Task: estimate the r2SCAN meta-GGA result for a H interstitial defect (H_i) in Bi2Mg4O9 [P-3c1, no. 165].
Answer: effective volume of one added hydrogen atom 6.4 Å3 and H-induced change in net cell magnetic moment (one atom added) 0.97 μ_B

Q: What does r2SCAN+rVV10 give for the (110) surface of UCl4F [I4/m]?
A: The ionization energy is 7.49 eV.

Task: estimate the r2SCAN meta-GGA result for WRu2Be(3 1 1) [Fm-3m, no. 225].
Answer: surface energy γ 3.55 J/m2

Task: estimate the PBE0 result for Mg3HgS4 [P-43m, no. 215].
Answer: E_form -1.25 eV per atom